L10 NiFe (P4/mmm, tetragonal), [001] axis strained uniaxially by +2.4% by EAM (force field) -> E_strain 2.213 meV/atom, σ_uniaxial (tensile > 0) 3.055 GPa